Ga6PAs5 (space group P3m1)
functional: PBEsol
energy of formation: -0.32 eV/atom

O<sub>9</sub>Pb<sub>3</sub>SnTi<sub>2</sub> (space group Pm)
functional: PBEsol
energy of formation: -2.10 eV/atom